hexagonal NaSc2S3 (space group P63/mmc) by isotropic Eliashberg theory in r2SCAN => isotropic Eliashberg Tc 0.2 K
Yb2Zn17 (space group R-3m) by isotropic Eliashberg theory in r2SCAN => isotropic Eliashberg Tc 0.0 K
Y2ZnS (space group Cmcm) by isotropic Eliashberg theory in r2SCAN => isotropic Eliashberg Tc 1.0 K
rhombohedral Sn3Se4 (space group R-3m) by isotropic Eliashberg theory in PBEsol => isotropic Eliashberg Tc 1.4 K
Na7Tl (space group Fm-3m) by isotropic Eliashberg theory in r2SCAN => isotropic Eliashberg Tc 0.0 K
tetragonal NdNiRuGe2 (space group P4/nmm) by isotropic Eliashberg theory in r2SCAN => isotropic Eliashberg Tc 0.7 K
monoclinic Ni7Ge3 (space group C2/m) by isotropic Eliashberg theory in r2SCAN => isotropic Eliashberg Tc 0.0 K
cubic TcCuAl2 (space group Fm-3m) by isotropic Eliashberg theory in r2SCAN => isotropic Eliashberg Tc 0.2 K
hexagonal NdPt2B (space group P6222) by isotropic Eliashberg theory in r2SCAN => isotropic Eliashberg Tc 0.0 K
orthorhombic Ti4BN3 (space group Cmcm), spin-orbit: if heavy by isotropic Eliashberg theory in r2SCAN => isotropic Eliashberg Tc 8.3 K
monoclinic ZrNbC2 (space group C2/m), spin-orbit: if heavy by isotropic Eliashberg theory in r2SCAN => isotropic Eliashberg Tc 5.8 K
monoclinic Y2Zr2N3 (space group C2/m) by isotropic Eliashberg theory in r2SCAN => isotropic Eliashberg Tc 0.4 K